- trimethylsilylated α-cristobalite SiO2(101) (2.4 OSiMe3/nm², 2.4 OH/nm²), band of the rock of CH3 bonded to Si (mixed with the antisymmetric Si-C stretch of CH3 bonded to Si; motion of the slab's own bonds; the 2nd highest in wavenumber of 3 such; 6 modes per cell) at the reacting site after the step O-H* + SiMe3(NMe2) → O-SiMe3* + HNMe2, 1.6 nm² supercell: r²SCAN+rVV10 (remark: not checked against measurements; one of several forms of this termination; the product may have lower forms; less sure, as it couples to atoms that were held) absolute IR intensity A per cell (E-field perpendicular to the surface) 36 km/mol